DFT results

crystal & space group & functional & formation energy [eV atom⁻¹] \\
\hline
Al2ZrS5 & I-4m2 & r²SCAN+rVV10 & -1.44 \\
LaAlZrO5 & C2/c & r2SCAN & -3.60 \\